Calculated properties

The recoil ejection of O from the surface of reconstructed clean m-HfO2(001) surface (kick along the outward normal to the O atom, which has 3 O-Hf bonds to the surface and lies 1.59 Å below the highest atom, 1.06 nm² cell at 0 K, one trajectory after a recoil of 12.32 eV) was studied in r2SCAN molecular dynamics, where its potential energy change ΔV at 4.47 fs along the trajectory equals 0.86 eV, its potential energy change ΔV at 9.2 fs along the trajectory equals 2.42 eV, its potential energy change ΔV at 13.49 fs along the trajectory equals 4.18 eV, its potential energy change ΔV at 19.48 fs along the trajectory equals 6.39 eV, its potential energy change ΔV at 26.45 fs along the trajectory equals 7.60 eV and its potential energy change ΔV at 33.08 fs along the trajectory equals 8.41 eV.
Within r²SCAN, an In atom (bonded to 6 O; 3.92 Å from the defect) at two interstitial H from a split H2 (charge 0; as one H on metal and a hydroxyl; the metals nearest to either H are In at 1.8 Å, Ga at 2.3 Å, In at 2.7 Å, In at 2.7 Å and In at 2.8 Å) in a-In-Ga-O (cation ratio In:Ga = 1:1) (remark: such values missed their lab check, which had only other elements; a learned potential made the glass) is found to have a C_Q(¹¹⁵In) of -462 MHz and a quadrupolar asymmetry parameter ηQ of 0.07.
Within r2SCAN with semicore states, an O atom (bonded to 2 In and 2 Zn at 2.00 to 2.20 Å) in amorphous In-Ga-Zn-O (In:Ga:Zn = 5:1:3) (defect-free, quenched sample 6) (remark: such values missed their lab check; a learned potential made the glass) is found to have a NQCC C_Q for ¹⁷O of 2.13 MHz.
An ordered monolayer of the phosphonic acid C12H27O3P (R-PO(OH)2 → RPO3H* + ½ H2, R = dodecyl) on adsorbate-free Ru(0001) surface (3.17 molecules per nm², 1 per cell) was studied in r2SCAN+rVV10 on rev-vdW-DF2 geometries (remark: this kind of calculation missed its lab check; such changes were mostly too negative), where its work function change upon coating equals -2.07 eV.
the gas-phase reaction Ru(C2H5)Cp(CO)2 + Si(O)(OSiH3)2 → Ru(OSi(OSiH3)2(CH2CH3))Cp(CO)2 (second reactant: a molecular model of a silanone, which is an Si=O; surface modeled: silica) was studied in r2SCAN-D4//ωB97X-D3(BJ) (remark: not checked against measurements), where its reaction enthalpy ΔHr (298 K) equals -205.9 kJ/mol.
Within HSE06 ΔSCF on r2SCAN geometries, In on Ga's site next to interstitial Ga in beta-Ga2O3 (space group C2/m) (charge +3, on the Ga site with 4 O at 1.84 to 1.87 Å and the Ga site with 6 O at 1.94 to 2.07 Å, atom: In with 6 O at 2.08 to 2.22 Å, part of the defect) (remark: such values missed their lab check, which had only other elements) is found to have an In 3d core-level binding energy shift relative to substitutional In on the Ga site in charge state 0 of 1.19 eV.
Within r2SCAN-D4//ωB97X-D3(BJ), the gas-phase conversion of WCl3F2 to WCl2F3 via protonolysis by HF with release of HCl (remark: the same calculation in ωB97M-V missed its lab check on activation energies; the saddle lies below the separated products; strong spin-orbit coupling is left out) is found to have a H(TS) − H(separated reactants) at 298 K on the doublet (S = 1/2) surface of -38.0 kJ/mol.
Within RPBE//rev-vdW-DF2, bond scission in HCN* yielding CN* + H* on Si-terminated Mo3Si(110) after adsorption of an additional 17.7 Si atoms nm⁻² (1.35 nm² cell) (remark: the surface itself rearranges; the search may have missed a lower arrangement of the layer; the clean surface was searched harder than the layer; the saddle is mainly another motion than the bond's breaking) is found to have a change in transition-state energy from the clean surface, with both energies relative to the gas of 0.40 eV.
SiH3Cl adsorbed on a MnP-type RhSi(011) slab (axes b < a < c), Si-terminated and precovered with 15.2 F per nm² (1.58 nm² cell) was studied in rev-vdW-DF2 (remark: this method missed its lab check on clean surfaces; the surface itself rearranges; the layer rearranges into a lower form than its reference; an adsorbed state may be short-lived; the layer has a lower arrangement that the search missed; may include a further rebuilding of the surface; the layer is metastable), where its ΔE_ads (negative for stable adsorption) equals -0.26 eV.
The Cl_i defect in monoclinic BiSbTe3 (space group P2/m) (an ordered alloy, with the pure elements as reservoirs) was studied in HSE06 (remark: an unsure finite-size correction; a lower state may be missing; not checked against measurements), where its ΔHf (EF = E_VBM + Eg/2) equals 0.47 eV, its most stable charge state with the Fermi level at midgap equals -1 e, its defect formation energy at the valence band maximum (q = +1) equals 0.25 eV and its defect formation energy at the valence band maximum (q = -1) equals 0.79 eV.
ZnO (P63mc) at a doping level of 1.2×10²¹ cm⁻³ (2.78% substitution of Zn by Ge) (periodic array of neutral dopants, at the undoped r2SCAN lattice, site symmetry 3m, no spin-orbit coupling) was studied in r²SCAN (remark: the same calculation in HSE06 missed its lab check; another form is close in energy, and other methods may prefer it), where its computed carrier-induced bandgap shift at matched electron density (undoped host, uniform neutralising background) equals -0.050 eV, its blue shift of the absorption edge of the undoped host at the same electron concentration in jellium equals 1.854 eV, its electron optical mass in the jellium-doped pure host at equal carrier density equals 0.565 m_e and its unscreened plasma frequency of the undoped host with the same number of electrons in a jellium background equals 2.40 eV.
The ligand transfer O* + Htfac → O-H* + tfac* (tfac = trifluoroacetylacetonate), which hands tfac to a top Ti atom (originally bonded to 5 O) on clean rutile TiO2(110) surface (1.15 nm² cell) was studied in r2SCAN+rVV10 (remark: not checked against measurements; sensitive to the slab's thickness; the barrier may be largely the molecule's release from another site), where its activation energy from the adsorbed state equals 0.26 eV, its energy of the transition state relative to the isolated reactants equals -1.24 eV, its activation energy of the reverse reaction equals 0.96 eV and its Ea,overall (largest rise from any state to a later one) equals 0.26 eV.
Within HSE06 on r2SCAN geometries, hexagonal wurtzite CdS (P6₃mc) containing 5.5×10²⁰ Br per cm³ on S sites, 2.78% of them (periodic array of neutral dopants, at the undoped r2SCAN+rVV10 lattice, no spin-orbit coupling) (remark: not checked against measurements) is found to have a n/ND of 1 and a computed intrinsic band gap of the host material of 2.215 eV.
Within PBEsol (partly with r2SCAN force constants) + T-matrix and Boltzmann transport, the Fe_Si defect in 3C-silicon carbide (charge +2, 2 unpaired electrons, no free-carrier scattering, 1e20 defects/cm³, 300 K, relaxation-time approximation) (remark: the same calculation in r2SCAN missed its lab check on dopants that give free carriers; the defect's scattering is probably a little low; leaves out scattering by the defect's spin or reorientation; may not be converged in the phonon mesh; from a small supercell, whose images affect the defect strongly) is found to have a frequency below which phonons carry 50% of the heat of 3.2 THz and a phonon mean-free-path threshold below which 50% of heat conduction occurs of 910 nm.
the reaction Co(iPr-amd)2* → Co(CH3CH(CH2)NC(CH3)NCH(CH3)CH3)(iPr-amd)* + H* on Co/Si-terminated CoSi(100) precovered with 2.6 CH3 per nm² (1.56 nm² cell, iPr-amd: N,N'-diisopropylacetamidinate) was studied in harmonic transition-state theory on RPBE//rev-vdW-DF2 (remark: a bond is so stretched that an adsorbate may be little more than its pieces; may be too fast, as any rise to the separated fragments isn't counted; may be bound too weakly, as this method favours another spin; the reactant is unbound in this method, so this means little), where its log10 of the rate constant of the forward reaction in s⁻¹ at 200 °C equals 2.2, its log10 of the rate constant of the forward reaction in s⁻¹ at 300 °C equals 4.1 and its log10 of the rate constant of the forward reaction in s⁻¹ at 400 °C equals 5.5.
Within HSE06 on r2SCAN geometries, a Zn atom (with a share of the trapped electrons; neighbours O at 1.94, 1.97 and 2.12 Å; nearest metal In at 2.64 Å; 4.17 Å from the defect) at interstitial H (charge -1; as a hydroxyl; nearest metals Zn at 2.2 Å, Zn at 2.4 Å, Zn at 2.5 Å, In at 2.7 Å and In at 2.7 Å) in a-In-Zn-O (cation ratio In:Zn = 1:2) (remark: such values missed their lab check; a learned potential made the glass; metals trap two of the electrons, and in HSE06 such forms are almost never as stable as charge +1; includes a lasting rearrangement of the glass) is found to have a C_Q (e²qQ/h) of ⁶⁷Zn of 23.1 MHz and a quadrupolar asymmetry parameter ηQ of 0.39.
interstitial H in amorphous In-Si-O with an In/Si atomic ratio of 14/1 (152-atom sample no. 5) was studied in HISS (remark: a learned potential made the glass; the activation energy is too high, to judge by measurements on In-Ga-Zn oxides), where its long-range migration enthalpy Em from the ground-state site, q = +1 equals 1.53 eV.
As_N–Ca_Ga in wurtzite gallium nitride (in its lowest form at each charge) was studied in DD-r2SCAN (remark: not checked against measurements), where its lowest principal value of the force dipole tensor at defect charge q = 0 (positive when it dilates the crystal) equals 21.6 eV, its intermediate principal elastic dipole component, charge 0 (sign convention: positive = expansive) equals 41.0 eV and its largest principal value of the elastic dipole tensor in charge state 0 (positive for lattice expansion) equals 41.0 eV.
Within ωB97M-V//ωB97X-D3(BJ), the pre-reaction complex of the gas-phase ligand exchange InCl3 + SiH(CH3)3 → InHCl2 + SiCl(CH3)3 (singlet) (remark: not checked against measurements) is found to have a ΔH_298 with respect to the isolated reactants of -51.7 kJ/mol.
rock salt GaN with Li on 2.08% of the cation sites and Si on 4.17% of the cation sites (stress-free, one quasi-random Ga45Si2LiN48 cell) was studied in r²SCAN (remark: the same calculation in r2SCAN+rVV10 missed its lab check), where its ΔE vs. wurtzite (B4) equals 905.5 meV per formula unit.
An H atom (neighbours Zn at 1.86 Å (which has 3 O), In at 2.02 Å (5 O), In at 2.02 Å (2 O); nearest O at 2.70 and 2.71 Å) at an O vacancy holding one H (charge 0; as H on metal; the missing O was bonded to 2 In and 2 Zn; nearest metals In at 1.6 Å, In at 2.1 Å, Zn at 2.3 Å, Zn at 3.1 Å and Zn at 3.5 Å) in amorphous In-Ga-Zn-O (In:Ga:Zn = 5:1:6) was studied in HSE06 on r2SCAN geometries (remark: not checked against measurements; a learned potential made the glass; it may ionize in a larger cell; this form is never the stable one in HSE06), where its ¹H isotropic hyperfine parameter a equals 126 MHz, its principal value of A(¹H) with the smallest magnitude equals 121 MHz, its ¹H hyperfine coupling tensor principal component (intermediate in magnitude) equals 123 MHz and its ¹H hyperfine coupling tensor principal component (largest in magnitude) equals 134 MHz.
Within HSE06, an O vacancy near the interface of SiO2 on Si-strained Si0.5Ge0.5(001) (0.4 Å into the amorphous SiO2 from interface 1, at a site bonded to 2 Si, Fermi level at the VBM of Si0.5Ge0.5, against O2 molecules) (remark: one site in one model; not checked against measurements) is found to have an E^f (q = +2) of 7.94 eV, an E^f (q = +1) of 7.83 eV and an E^f (q = 0) of 4.82 eV.
the fourth intermediate in the aqueous cleavage of the Hf-N bond of Hf(NH2)3-NHHf(NH2)3 (a cluster model of a nitrogen-rich nitride of Hf) by HF2⁻ (3 further explicit waters, etchant at 1 mol/L, a path on which the metal first binds the new group; at this point: with the bond whole and a new group other than water on the metal) was studied in ωB97M-V/SMD//B3LYP-D4, where its Wiberg bond index of the Hf–N bond to the leaving group equals 0.47, its IAO partial charge of the central Hf equals 1.67 e and its net atomic charge of the leaving N from IAO population analysis equals -0.94 e.
the aqueous cleavage of the Si-C bond of SiF3-CH2SiH3 (a cluster model of SiC or SiCO) by water (helped by ethylenediamine) (3 further explicit waters, etchant at 1 mol/L, associative path) was studied in PBE0-D3(BJ)/SMD//B3LYP-D4 (remark: this method missed its lab check; the change with temperature is unreliable), where its common logarithm of the transition-state theory (TST) rate per bond per second in 1 molar etchant at 80 °C equals -7.0.
The band of the bend of OH bonded to Hf and Si (the lower in wavenumber of 2 such; one mode per cell) at the reacting site before the step Hf-O-H* + InMe3 → Hf-O-InMe2* + CH4 (earlier: HfCl4 binds at O-H and loses Cl as HCl, then H2O replaces the grafted group's Cl with OH, releasing HCl (three times)) on α-cristobalite SiO2(101) with 4.9 single silanols per nm² (1.6 nm² cell) was studied in GGA-PBEsol (remark: such values missed their lab check in r2SCAN+rVV10; less sure, as it couples to atoms that were held), where its harmonic vibrational frequency equals 546 1/cm.
Within TASK on r2SCAN geometries, Nb-doped MgZnO2 (Pmc2₁), 12.5% Nb_Mg, 2.6×10²¹ cm⁻³ (ordered alloy, periodic array of neutral dopants, at the undoped r2SCAN lattice, no spin-orbit coupling) (remark: not checked against measurements) is found to have a height of the Fermi level above the conduction band bottom of 1.474 eV.
Within RPBE, bulk diffusion of Hf in Ir (remark: the same calculation in r2SCAN missed its lab check) is found to have a migration energy of the substitutional hafnium–iridium vacancy complex of 2.49 eV.
Within RPBE//rev-vdW-DF2, CH3CH2CH2 adsorbed on Al-terminated D023-ZrAl3(110) (remark: the same calculation in rev-vdW-DF2 missed its lab check) is found to have a formation energy relative to CH4(g) and H2(g) of 2.31 eV.
Within r2SCAN molecular dynamics, one impact of a neutral 25 eV Ar atom on TiN(111), with a full layer of O in the places of the next N (incident along the normal, on a line that passes 0.46 Å from O 0.9 Å above the top and 1.34 Å from Ti at the top, slab at 0 K, depths below the host's highest atom, negative above it) (remark: one trajectory, not a mean) is found to have a kinetic energy (KE) of the substrate atoms at a simulation time of 1.2 fs of 0.00 eV, a kinetic energy (KE) of the substrate atoms at a simulation time of 7.1 fs of 0.00 eV, a kinetic energy (KE) of the substrate atoms at a simulation time of 13 fs of 0.07 eV, a kinetic energy (KE) of the substrate atoms at a simulation time of 20.4 fs of 2.63 eV, a kinetic energy (KE) of the substrate atoms at a simulation time of 23.1 fs of 5.57 eV and a kinetic energy (KE) of the substrate atoms at a simulation time of 32.2 fs of 11.26 eV.
A surface O atom (bonded to Zn and 2 Ga, and to Hf of the adsorbate; 0.6 Å below the adsorbate-free surface's top heavy atom) beside the adsorbed product of the step O-H* + O-Hf(NEtMe)3* → (O)2Hf(NEtMe)2* + HNEtMe (earlier: Hf(NEtMe)4 binds at O-H and loses NEtMe as HNEtMe) on amorphous InGaZnO4 with 6.9 OH groups/nm² (coverage 0.86 per nm²) was studied in HSE06 ΔSCF on r2SCAN+rVV10 geometries (remark: its lab check passed, but had no case like this; one small patch, and a learned potential made the glass; the surface is metastable, as it has a lower form; the product may have lower forms), where its EB(O 1s) (adsorbate-free surface E_vac = 0, calibrated to one experimental line) equals 535.56 eV and its ΔBE(O 1s) vs. the substrate peak equals 1.03 eV.
Within LAK ΔSCF on r2SCAN geometries, a Zn atom (neighbours O at 1.93, 1.95 and 2.07 Å; H at 1.68 Å; nearest metal Ga at 3.03 Å; 1.68 Å from the defect) at an O vacancy holding one H (charge -1; as H on metal; the missing O was bonded to 2 In, 1 Ga and 1 Zn; nearest metals In at 1.7 Å, Ga at 1.8 Å, Zn at 2.3 Å, In at 2.5 Å and Zn at 3.8 Å) in amorphous In-Ga-Zn-O (In:Ga:Zn = 4:1:1) (remark: not checked against measurements; a learned potential made the glass; metals trap two of the electrons, and in HSE06 such forms are almost never as stable as charge +1; without the cell's charged background, about 0.2 eV higher per unit of positive charge) is found to have a Zn 2p core-level shift (CLS) from the mean Zn binding energy in the pristine film of -0.40 eV.
Within r2SCAN+rVV10, a surface Ge atom (bonded to 2 Si and Ge, and to Ti of the adsorbate; 0.3 Å below the adsorbate-free surface's top heavy atom; one of 2 alike) beside reacted TiCl4 (split into Cl3Ti (on Ge and Si) and Cl (on Si)) on bare Si0.5Ge0.5(100) in the p(2×2) buckled-dimer reconstruction (coverage 0.82 per nm²) (remark: one random arrangement of the alloy; other products may be lower) is found to have a shortest Ge–Si bond length of 2.43 Å, a maximum Ge–Si bond length of 2.49 Å, an internuclear distance of the germanium-germanium bond of 2.51 Å and a Ge–Ti bond length to the adsorbate of 2.67 Å.